HSE06 run on SiO2 on Si0.75Ge0.25(001) strained to Si, Si dangling bond (backed by two Si and one Ge, a centre of the Pb family) with added H near the interface, 0.9 Å into the Si0.75Ge0.25 from interface 1 (remark: one site in one model; a lower structure may be missing; this method missed its lab check) finished: binding energy (positive if bound) relative to interstitial H 8.3 Å into the Si0.75Ge0.25 (Fermi level at the VBM of Si0.75Ge0.25) = 2.27 eV, binding energy (positive if bound) relative to interstitial H 8.3 Å into the Si0.75Ge0.25 (Fermi level at mid-gap of Si0.75Ge0.25) = 2.73 eV, binding energy (positive if bound) relative to interstitial H 8.3 Å into the Si0.75Ge0.25 (Fermi level at the CBM of Si0.75Ge0.25) = 1.92 eV